DFT results

Cl substituting for Si at the (011) twin boundary in C54 TiSi2, 0.88 solute atoms per nm², with a the shortest axis and c the longest / r²SCAN (remark: not checked against measurements) / segregation energy from the same sort of site in bulk TiSi2 (negative if bound) (most stable site): -0.11 eV